First-principles data

Compound, Space group, System, Functional, Remark, Result
monoclinic MnPtSi2 (manganese platinum silicide), "P2_1, no. 4", magnetic ordering: ferromagnetic, vdW-DF-cx, doubtful: it includes the strain energy of another functional's geometry, energy of formation -0.4 eV/atom
rhombohedral ZrNb3Se8 (zirconium niobium selenide), "R-3m, no. 166", under biaxial strain of +2.4% in the (0001) plane, r2SCAN+rVV10, -, "density of states within about 0.4 eV of the Fermi level 0.566 states/eV per atom; energy relative to the unstrained cell 12.24 meV/atom; mean in-plane stress, positive in tension 3.368 GPa"
orthorhombic Sc2Fe2Ge3 (scandium iron germanide), "Cmcm, no. 63", -, GGA-PBEsol, -, density of states within about 0.4 eV of the Fermi level 0.737 states/eV per atom; spin polarisation near the Fermi level -40.72 %; largest spin moment on one atom 1.656 μB
cubic Hf-Pd-Cd-Al compound HfPdCdAl, "F-43m, no. 216", -, r²SCAN, -, density of states within about 0.2 eV of the Fermi level 0.337 states/eV per atom; mean Fermi velocity 7.000 10⁵ m/s; shear modulus (Hill average) 22.59 GPa; Young's modulus (Hill average) 64.17 GPa; elastic constant C11 142.3 GPa; elastic constant C12 130.1 GPa
trigonal Cd3ZnSeTe3, "P3m1, no. 156", -, Stillinger-Weber (force field), -, elastic constant C44 19.19 GPa; Poisson's ratio (Hill average) 0.300; longitudinal speed of sound in a polycrystal 3.653 km/s; transverse speed of sound in a polycrystal 1.954 km/s; elastic Debye temperature 207.1 K
FeRhPt4, Amm2, on the lattice of FeRhNi4, LDA, -, net moment 0.6 μB/atom
tetragonal Ag3Ni2F7 (silver nickel fluoride), "I4/mmm, no. 139", under 16 GPa, r²SCAN, -, lattice constant a 3.781 Å; lattice constant c 19.09 Å; density 6.988 g/cm³; mean distance to the nearest neighbour 2.010 Å; mean distance from the Ni site to its 6 nearest neighbours 1.906 Å
La2Pt2O7, Fd-3m, -, r²SCAN, -, theoretical band gap 1.2 eV